Simulation summary

r2SCAN+rVV10 gives a neutral Si antisite on the Ni site in cubic CuNiCoSi (F-43m, cubic) (32-atom supercell, referenced to the pure elements) a defect formation energy of 1.6 eV.
DFT-PBEsol gives a neutral Ta antisite on the Zr site in cubic Ta2Zr (Fd-3m, cubic) (in the zirconium-rich limit, using a cell of 24 atoms) a defect formation energy of 0.1 eV.
vdW-DF-cx predicts that a neutral Al-on-Ni antisite in TiRuNiAl (F-43m) (32-atom cell, from the pure elements) (remark: doubtful: it includes the strain energy of another functional's geometry) has a defect formation energy of 0.7 eV.
rev-vdW-DF2 gives a neutral B interstitial defect in orthorhombic Al3Ta5 (Fmmm, orthorhombic) (in the aluminum-rich limit, using a cell of 32 atoms) (remark: doubtful: it includes the strain energy of another functional's geometry) a defect formation energy of 0.2 eV.
PET-OMAD-S (machine-learned potential) gives a neutral missing Zr atom in rhombohedral ZrHf2Al4C6 (R-3m, rhombohedral) (52-atom supercell, referenced to the pure elements) a defect formation energy of 9.1 eV.
vdW-DF-C09 predicts that a neutral B interstitial in ScRh3C (Pm-3m) (35-atom cell, from the pure elements) (remark: doubtful: it includes the strain energy of another functional's geometry) has a defect formation energy of 1.8 eV.
WC predicts that a neutral Zr antisite on the Ir site in tetragonal GaIrZr4 (I422, tetragonal) (24-atom supercell, referenced to the pure elements) (remark: doubtful: it includes the strain energy of another functional's geometry) has a defect formation energy of 2.3 eV.
DFT-PBEsol gives a neutral missing Fe atom (next to 8 Fe) in cubic Fe7Ti (Im-3m, cubic) (in the titanium-rich limit, using a cell of 32 atoms) (remark: doubtful) a defect formation energy of 2.8 eV.
DFT-PBEsol predicts that a neutral missing In atom in a sheet of ordered In0.25Ga0.75Se (32-atom supercell, referenced to the pure elements) has a defect formation energy of 2.3 eV.
r2SCAN+SOC predicts that a neutral Si antisite on the Sb site in orthorhombic Sc5Si2Sb (Fmmm, orthorhombic) (32-atom supercell, referenced to the pure elements) (remark: doubtful: it includes the strain energy of another functional's geometry) has a defect formation energy of 0.7 eV.
DFT-PBEsol gives a neutral Zn antisite on the Sc site (next to 1 Ni, 6 Sc and 7 Zn) in orthorhombic Zn5NiSc6 (Cmmm, orthorhombic) (36-atom supercell, referenced to the pure elements) a defect formation energy of 0.7 eV.
DFT-PBEsol gives a neutral missing Cd atom (site 2 of 8) in rhombohedral ordered CdS0.5Se0.5 (R3m, rhombohedral) (48-atom supercell, referenced to the pure elements) a defect formation energy of 3.7 eV.
DFT-HSE06 gives a neutral missing Sr atom in monoclinic SrCsN9 (C2/c, monoclinic) (44-atom supercell, referenced to the pure elements) a defect formation energy of 8.7 eV.
PET-OMAD-S (machine-learned potential) gives a neutral Ti antisite on the Al site in tetragonal AlGaTi (I41/amd, tetragonal) (24-atom supercell, referenced to the pure elements) a defect formation energy of 0.6 eV.
rVV10 gives a neutral Sn vacancy (next to 2 S and 4 Se) in Sn4S3Se3Te2 (Pm) (24-atom cell, from the pure elements) (remark: doubtful: a reported test of magnetic order or of stability may not show what is said of it) a defect formation energy of 2.3 eV.
r2SCAN+D4 predicts that a neutral Ga-on-Al antisite (site 2 of 2) in Ga2Al3P5 (I-4m2) (50-atom cell, from the pure elements) has a defect formation energy of 0.4 eV.
r2SCAN+D3(BJ)-ATM+SOC predicts that a neutral In interstitial in PdIn6 (P4/mmm) (28-atom cell, Pd-rich) (remark: doubtful: it includes the strain energy of another functional's geometry) has a defect formation energy of 0.7 eV.
DFT (LDA) predicts that a neutral H interstitial in GeSi5 (C222) (48-atom cell, Si-rich) (remark: doubtful: it includes the strain energy of another functional's geometry) has a defect formation energy of 1.2 eV.
SevenNet-0 (machine-learned potential) predicts that a neutral missing Te atom in rhombohedral Sc2SbTe (R3m, rhombohedral) (28-atom supercell, referenced to the pure elements) has a defect formation energy of 3.4 eV.
PET-MAD-S 1.6 (machine-learned potential) gives a neutral Sn vacancy (next to 4 Ge) in SnSiGe2 (Amm2) (32-atom cell, from the pure elements) (remark: doubtful: the cell, or its vacuum, may be too small for this result) a defect formation energy of 2.6 eV.
BEEF-vdW gives a neutral Zn vacancy in Zr2Cu2Zn (P4/mbm) (30-atom cell, from the pure elements) (remark: doubtful: it includes the strain energy of another functional's geometry) a defect formation energy of 2.6 eV.
DFT-HSE06 gives a neutral Zn vacancy (3-fold site) in MgScZn3 (P21/m) (40-atom cell, from the pure elements) (remark: doubtful: it includes the strain energy of another functional's geometry) a defect formation energy of 1.7 eV.
SG4 predicts that a neutral missing C atom (next to 3 Hf and 3 Mo) in rhombohedral MoHf4C3N2 (R-3m, rhombohedral) (30-atom supercell, referenced to the pure elements) (remark: doubtful: it includes the strain energy of another functional's geometry) has a defect formation energy of 0.5 eV.
SOGGA predicts that a neutral O interstitial defect in orthorhombic Rh3Ta2 (Fdd2, orthorhombic) (in the rhodium-rich limit, using a cell of 30 atoms) (remark: doubtful: it includes the strain energy of another functional's geometry) has a defect formation energy of -1.7 eV.